At the HSE06 on r2SCAN geometries level, a Ga atom (bonded to 4 O at 1.77 to 1.94 Å) in low-density non-crystalline InGaZnO4 (mass density 5.24 g/cm³) (quenched, defect-free, sample ID 7) (remark: such values missed their lab check; a learned potential made the glass) shows a quadrupole coupling C_Q of ⁷¹Ga of -29.1 MHz.